Simulation summary

| crystal | case | functional | remark | result |
|---|---|---|---|---|
| gaseous RhCp(CO)(N2) | name: carbonyl(cyclopentadienyl)(dinitrogen)rhodium | G0W0@ωB97X-D3(BJ)//ωB97X-D3(BJ) | not checked against measurements | BE of occupied level 13 (levels counted from the highest, degeneracies grouped) 17.8 eV; BE of occupied level 14 (levels counted from the highest, degeneracies grouped) 18.3 eV; BE of occupied level 15 (levels counted from the highest, degeneracies grouped) 18.4 eV; BE of occupied level 16 (levels counted from the highest, degeneracies grouped) 19.8 eV; BE of occupied level 17 (levels counted from the highest, degeneracies grouped) 22.8 eV; BE of occupied level 18 (levels counted from the highest, degeneracies grouped) 27.2 eV |
| gaseous Co(CO)(NO)(OH2) | name: aqua(carbonyl)(nitrosyl)cobalt | G0W0@ωB97X-D3(BJ)//ωB97X-D3(BJ) | not checked against measurements; spin-contaminated | BE of occupied level 13 (levels counted from the highest, degeneracies grouped) 16.2 eV; BE of occupied level 14 (levels counted from the highest, degeneracies grouped) 17.4 eV; BE of occupied level 15 (levels counted from the highest, degeneracies grouped) 18.6 eV; BE of occupied level 16 (levels counted from the highest, degeneracies grouped) 20.0 eV; BE of occupied level 17 (levels counted from the highest, degeneracies grouped) 20.9 eV; BE of occupied level 18 (levels counted from the highest, degeneracies grouped) 21.6 eV |
| gaseous MoF2(NH2) | name: amidodifluoromolybdenum | G0W0@ωB97X-D3(BJ)//ωB97X-D3(BJ) | not checked against measurements | BE of occupied level 13 (levels counted from the highest, degeneracies grouped) 35.2 eV |
| gaseous Ni(O)H | name: hydridooxonickel | G0W0@ωB97X-D3(BJ)//ωB97X-D3(BJ) | not checked against measurements; a ground state's spin is unsure | BE of occupied level 13 (levels counted from the highest, degeneracies grouped) 15.4 eV; BE of occupied level 14 (levels counted from the highest, degeneracies grouped) 15.9 eV; BE of occupied level 15 (levels counted from the highest, degeneracies grouped) 27.8 eV; BE of occupied level 16 (levels counted from the highest, degeneracies grouped) 30.4 eV |
| gaseous MnMe(CO)3 | name: tricarbonyl(methyl)manganese | G0W0@ωB97X-D3(BJ)//ωB97X-D3(BJ) | not checked against measurements; a ground state's spin is unsure | BE of occupied level 13 (levels counted from the highest, degeneracies grouped) 34.7 eV |
| gaseous TiCl3(NCO) | name: trichloro(isocyanato)titanium | G0W0@ωB97X-D3(BJ)//ωB97X-D3(BJ) | not checked against measurements | BE of occupied level 13 (levels counted from the highest, degeneracies grouped) 34.7 eV |
| gaseous TaCl3(OH) | name: trichloro(hydroxo)tantalum | G0W0@ωB97X-D3(BJ)//ωB97X-D3(BJ) | not checked against measurements | BE of occupied level 13 (levels counted from the highest, degeneracies grouped) 14.0 eV; BE of occupied level 14 (levels counted from the highest, degeneracies grouped) 18.4 eV; BE of occupied level 15 (levels counted from the highest, degeneracies grouped) 24.8 eV; BE of occupied level 16 (levels counted from the highest, degeneracies grouped) 31.5 eV |
| gaseous Hf(MeCp)(NMe2) | name: (dimethylamido)(methylcyclopentadienyl)hafnium | G0W0@ωB97X-D3(BJ)//ωB97X-D3(BJ) | not checked against measurements; a ground state's spin is unsure; spin-contaminated | BE of occupied level 13 (levels counted from the highest, degeneracies grouped) 14.7 eV; BE of occupied level 14 (levels counted from the highest, degeneracies grouped) 15.2 eV; BE of occupied level 15 (levels counted from the highest, degeneracies grouped) 16.8 eV; BE of occupied level 16 (levels counted from the highest, degeneracies grouped) 17.7 eV; BE of occupied level 17 (levels counted from the highest, degeneracies grouped) 18.1 eV; BE of occupied level 18 (levels counted from the highest, degeneracies grouped) 19.5 eV |
| gaseous Ta(NtBu)H3 | name: (tert-butylimido)trihydridotantalum | G0W0@ωB97X-D3(BJ)//ωB97X-D3(BJ) | not checked against measurements | BE of occupied level 13 (levels counted from the highest, degeneracies grouped) 26.8 eV |
| gaseous CH3CF2 | name: 1,1-difluoroethyl radical | G0W0@ωB97X-D3(BJ)//ωB97X-D3(BJ) | not checked against measurements | BE of occupied level 13 (levels counted from the highest, degeneracies grouped) 19.4 eV; BE of occupied level 14 (levels counted from the highest, degeneracies grouped) 21.8 eV; BE of occupied level 15 (levels counted from the highest, degeneracies grouped) 25.3 eV; BE of occupied level 16 (levels counted from the highest, degeneracies grouped) 38.0 eV; BE of occupied level 17 (levels counted from the highest, degeneracies grouped) 39.5 eV |
| gaseous CoH(cod) | name: (1,5-cyclooctadiene)hydridocobalt | G0W0@ωB97X-D3(BJ)//ωB97X-D3(BJ) | not checked against measurements; a ground state's spin is unsure | BE of occupied level 13 (levels counted from the highest, degeneracies grouped) 10.8 eV; BE of occupied level 14 (levels counted from the highest, degeneracies grouped) 11.9 eV; BE of occupied level 15 (levels counted from the highest, degeneracies grouped) 11.9 eV; BE of occupied level 16 (levels counted from the highest, degeneracies grouped) 11.9 eV; BE of occupied level 17 (levels counted from the highest, degeneracies grouped) 12.5 eV; BE of occupied level 18 (levels counted from the highest, degeneracies grouped) 12.5 eV |
| gaseous InH(NEtMe) | name: (ethylmethylamido)hydridoindium | G0W0@ωB97X-D3(BJ)//ωB97X-D3(BJ) | not checked against measurements | BE of occupied level 13 (levels counted from the highest, degeneracies grouped) 19.2 eV; BE of occupied level 14 (levels counted from the highest, degeneracies grouped) 21.2 eV; BE of occupied level 15 (levels counted from the highest, degeneracies grouped) 23.9 eV; BE of occupied level 16 (levels counted from the highest, degeneracies grouped) 24.2 eV; BE of occupied level 17 (levels counted from the highest, degeneracies grouped) 24.2 eV; BE of occupied level 18 (levels counted from the highest, degeneracies grouped) 27.1 eV |
| gaseous Al(OiPr)2 | name: diisopropoxoaluminium | G0W0@ωB97X-D3(BJ)//ωB97X-D3(BJ) | not checked against measurements | BE of occupied level 13 (levels counted from the highest, degeneracies grouped) 16.8 eV; BE of occupied level 14 (levels counted from the highest, degeneracies grouped) 19.3 eV; BE of occupied level 15 (levels counted from the highest, degeneracies grouped) 19.5 eV; BE of occupied level 16 (levels counted from the highest, degeneracies grouped) 22.4 eV; BE of occupied level 17 (levels counted from the highest, degeneracies grouped) 24.4 eV; BE of occupied level 18 (levels counted from the highest, degeneracies grouped) 30.2 eV |
| gaseous NbF4(OiPr) | name: tetrafluoro(isopropoxo)niobium | G0W0@ωB97X-D3(BJ)//ωB97X-D3(BJ) | not checked against measurements | BE of occupied level 13 (levels counted from the highest, degeneracies grouped) 16.3 eV; BE of occupied level 14 (levels counted from the highest, degeneracies grouped) 16.6 eV; BE of occupied level 15 (levels counted from the highest, degeneracies grouped) 16.7 eV; BE of occupied level 16 (levels counted from the highest, degeneracies grouped) 16.8 eV; BE of occupied level 17 (levels counted from the highest, degeneracies grouped) 17.1 eV; BE of occupied level 18 (levels counted from the highest, degeneracies grouped) 17.7 eV |
| gaseous HfCl3(NHMe) | name: trichloro(methylamido)hafnium | G0W0@ωB97X-D3(BJ)//ωB97X-D3(BJ) | not checked against measurements | BE of occupied level 13 (levels counted from the highest, degeneracies grouped) 24.5 eV; BE of occupied level 14 (levels counted from the highest, degeneracies grouped) 27.4 eV |